Q: What does PET-OMat-S (machine-learned potential) give for a neutral La-on-Mg antisite in Mg2LaPt2 [P4/mmm] (30-atom cell, from the pure elements)?
A: The formation energy is 0.83 eV.

Task: estimate the r2SCAN meta-GGA result for a neutral Te vacancy (site 5 of 7) in Zn8STe7 [R3m, No. 160] (48-atom supercell, elemental reference states) (remark: doubtful: the cells may differ in a second way, such as a distortion that only some of them made, so their differences needn't come from the stated change).
Answer: formation energy 3.54 eV

Task: estimate the r2SCAN meta-GGA result for a neutral La self-interstitial in La-Ag-Zn-Al compound La2Ag4ZnAl3 [C222, No. 21] (30-atom supercell, elemental reference states).
Answer: formation energy 2.74 eV

Q: What does PET-OMAD-S (machine-learned potential) give for a neutral Rh-on-Zn antisite in Mo-Rh-Zn compound MoRh2Zn [P4/mmm, No. 123] (32-atom supercell, elemental reference states)?
A: The formation energy is 1.35 eV.

Q: What does HSE06 hybrid DFT give for a neutral Pb vacancy (next to 6 Se) in Pb4SSe2Te [R3m] (32-atom cell, from the pure elements) (remark: doubtful: it includes the strain energy of another functional's geometry)?
A: The formation energy is 2.65 eV.

Task: estimate the r2SCAN+SOC result for a neutral Ti vacancy (next to 10 Ge) in Ti4GaGe7 [C2] (48-atom cell, from the pure elements) (remark: doubtful: it includes the strain energy of another functional's geometry).
Answer: formation energy 2.88 eV

Task: estimate the r2SCAN meta-GGA result for a neutral Sc-on-In antisite (9-fold site) in Sc-Pd-In compound Sc3Pd2In4 [P-6, No. 174] (27-atom supercell, elemental reference states).
Answer: formation energy 1.45 eV

Task: estimate the rVV10 result for a neutral Li interstitial defect in SnGe3S2Se2 [Cm, No. 8] (32-atom supercell, elemental reference states).
Answer: formation energy -0.31 eV

Task: estimate the r2SCAN+rVV10+SOC result for a neutral Al vacancy (next to 4 Ag and 6 Al) in YAg5Al7 [C2] (26-atom cell, from the pure elements) (remark: doubtful: it includes the strain energy of another functional's geometry).
Answer: formation energy 0.70 eV

Q: What does N12 give for a neutral Mg vacancy in Mg3Y3IrCuZn [P3, No. 143] (27-atom supercell, elemental reference states) (remark: doubtful: it includes the strain energy of another functional's geometry)?
A: The formation energy is 1.70 eV.

Task: estimate the DFT-LDA result for a neutral Br vacancy (1-fold site) in niobium oxide tribromide [P-42_1m, No. 113] (40-atom supercell, elemental reference states) (remark: doubtful: it includes the strain energy of another functional's geometry).
Answer: formation energy 2.18 eV

Task: estimate the HSE06 hybrid DFT result for a neutral Sb vacancy (site 1 of 2) in zirconium palladium antimonide Zr3Pd4Sb4 [I-42m, No. 121] (33-atom supercell, elemental reference states) (remark: doubtful: it includes the strain energy of another functional's geometry).
Answer: formation energy 4.81 eV

Q: What does r2SCAN meta-GGA give for a neutral Y vacancy (next to 3 Se and 3 Te) in Y8SbTe4Se3 [R-3m] (32-atom cell, from the pure elements)?
A: The formation energy is 0.82 eV.

Task: estimate the BEEF-vdW result for a neutral Mg self-interstitial in Mg-La-Au-Ga compound MgLa2Au3Ga4 [P-4m2, No. 115] (30-atom supercell, elemental reference states) (remark: doubtful: it includes the strain energy of another functional's geometry).
Answer: formation energy 2.38 eV

Q: What does PET-MAD-S 1.6 (machine-learned potential) give for a neutral Ta vacancy (site 1 of 2) in zirconium tantalum carbide Zr2Ta3C5 [I4/mmm, No. 139] (50-atom supercell, elemental reference states)?
A: The formation energy is 5.06 eV.

Q: What does HSE06 hybrid DFT give for a neutral Ni-on-Se antisite (site 3 of 3) in a sheet of Ni2Se3S (36-atom supercell, elemental reference states) (remark: doubtful: it includes the strain energy of another functional's geometry)?
A: The formation energy is 1.70 eV.

Q: What does DFT (PBEsol) give for a neutral N interstitial defect in scandium silver germanide Sc3Ag4Ge2 [P31m, No. 157] (27-atom supercell, elemental reference states)?
A: The formation energy is -0.63 eV.

Task: estimate the MACE-MPA-0+D3(BJ) (machine-learned potential) result for a neutral Mg-on-Sn antisite (site 1 of 2) in MgSn2ZnO4 [Pm] (32-atom cell, from the pure elements).
Answer: formation energy -2.27 eV

Task: estimate the r2SCAN meta-GGA result for a neutral Ge-on-Si antisite in GeSiO4 [P-42_1m, No. 113] (24-atom supercell, elemental reference states) (remark: doubtful).
Answer: formation energy 3.28 eV

Q: What does PET-OMat-S (machine-learned potential) give for a neutral Ca self-interstitial in Ca-Ag compound Ca2Ag [Pnma, No. 62] (24-atom cell, Ca-rich growth conditions)?
A: The formation energy is 1.51 eV.

Q: What does DFT-LDA give for a neutral Si vacancy (site 11 of 15) in tin silicide SnSi15 [Cm, No. 8] (48-atom cell, Sn-rich growth conditions) (remark: doubtful: it includes the strain energy of another functional's geometry)?
A: The formation energy is 1.62 eV.

Task: estimate the OFR2 result for a neutral Fe-on-Cr antisite in WCrFeAl [F-43m] (32-atom cell, from the pure elements) (remark: doubtful: it includes the strain energy of another functional's geometry).
Answer: formation energy -0.84 eV

Q: What does r2SCAN meta-GGA give for a neutral La vacancy (next to 3 Al and 4 Si) in lanthanum aluminum silicide La2AlSi [Amm2, No. 38] (48-atom supercell, elemental reference states)?
A: The formation energy is 2.96 eV.

Task: estimate the r2SCAN+rVV10+SOC result for a neutral Ag vacancy (5-fold site) in Sr-Ag-Al-Sn compound Sr2Ag3AlSn4 [P-4m2, No. 115] (30-atom supercell, elemental reference states) (remark: doubtful: it includes the strain energy of another functional's geometry).
Answer: formation energy 0.56 eV

Q: What does r2SCAN-L give for a neutral Rh vacancy (next to 11 Pt and 1 Rh) in Rh-Pt compound Rh3Pt13 [Amm2, No. 38] (32-atom cell, Rh-rich growth conditions) (remark: doubtful: it includes the strain energy of another functional's geometry)?
A: The formation energy is 0.51 eV.

Task: estimate the DFT (PBEsol) result for a neutral Cu vacancy (next to 8 Al and 3 Ru) in Ru-Co-Cu-Al compound RuCoCu2Al6 [P3m1, No. 156] (40-atom supercell, elemental reference states).
Answer: formation energy 1.56 eV

Q: What does HSE06 hybrid DFT give for a neutral Sb vacancy in Y4SbBi3 [P2/c, No. 13] (32-atom supercell, elemental reference states) (remark: doubtful: it includes the strain energy of another functional's geometry)?
A: The formation energy is 3.62 eV.

Task: estimate the PET-OMat-S (machine-learned potential) result for a neutral Sc vacancy in Sc-Ru-Rh-Ga compound Sc3RuRh2Ga3 [P-62m, No. 189] (27-atom supercell, elemental reference states).
Answer: formation energy 3.06 eV

Task: estimate the DFT-LDA result for a neutral Ge-on-Ni antisite in hafnium nickel germanide Hf4NiGe [I422, No. 97] (24-atom supercell, elemental reference states) (remark: doubtful: it includes the strain energy of another functional's geometry).
Answer: formation energy -1.42 eV

Q: What does HSE06 hybrid DFT give for a neutral Sc vacancy (13-fold site) in Sc2Ni3Sn2 [R3m] (28-atom cell, from the pure elements) (remark: doubtful: it includes the strain energy of another functional's geometry)?
A: The formation energy is 3.69 eV.

Task: estimate the DFT-LDA result for a neutral Ga-on-Hf antisite in Hf-Co-Ga compound Hf3Co2Ga4 [P3, No. 143] (27-atom supercell, elemental reference states) (remark: doubtful: it includes the strain energy of another functional's geometry).
Answer: formation energy 1.79 eV

Q: What does DFT-LDA give for a neutral O interstitial defect in titanium indium nitride Ti2In2N [R-3m, No. 166] (35-atom supercell, elemental reference states) (remark: doubtful: it includes the strain energy of another functional's geometry)?
A: The formation energy is -3.40 eV.